Calculated properties

1. intermetallic RuPt3 (space group Pmmm): DFT (LDA) DOS within ~0.2 eV of E_F 1.342 states/eV per atom, mean Fermi velocity ⟨v_F⟩ 3.339 10⁵ m/s
2. Co2ZrGe2 (cobalt zirconium germanide) (space group I4/mmm): DFT (PBEsol) average volume per atom 14.2 Å³ per atom
3. ZrSiC2 (space group P3m1), -2.4% biaxial strain in the (0001) plane: PET-OMAD-S (machine-learned potential) E_strain 12.67 meV/atom, average in-plane stress (tensile positive) -6.536 GPa
4. AlB2-type LuB2: PET-OMat-S (machine-learned potential) highest Γ-point phonon frequency of the simulation cell 708.6 1/cm
5. NaAgZnSiTe4 (space group I-4): hybrid DFT (HSE06) conduction-band effective mass 0.16 mₑ
6. BeHg4S5 (beryllium mercury sulfide) (space group I-4): PET-OMAD-S+D3(BJ) (machine-learned potential) frequency of the lowest Γ-point optical mode (negative values denote imaginary frequencies) 30.62 1/cm
7. SrCaGaSbO6 (space group I-4): DFT (PBEsol) highest Γ-point phonon frequency of the simulation cell 752.0 1/cm
8. La2P (lanthanum phosphide) (space group Pnnm): DFT (r2SCAN) elastic-constant Debye temperature T_D 183.2 K
9. Mg2Pb2SeTe3 (space group P-4m2): DFT (LDA) orientationally averaged effective hole mass (harmonic average) 0.751 mₑ
10. VMoSe2Te2 (space group P-6m2): r2SCAN+rVV10 Hill-averaged shear modulus G_H 25.37 GPa, E_Hill 63.05 GPa, elastic constant C11 126.7 GPa, elastic constant C12 43.33 GPa, elastic constant C13 10.43 GPa, elastic constant C33 45.15 GPa
11. Al4NP2Sb (space group P-4m2), +1.6% biaxial strain in the (110) plane, other dimensions held: MACE-MPA-0 (machine-learned potential) frequency of the lowest Γ-point optical mode (negative values denote imaginary frequencies) 73.35 1/cm
12. intermetallic Li5Pt (space group P-62m): vdW-DF3-opt2 (remark: without LO-TO splitting) ω_max(Γ) 455 1/cm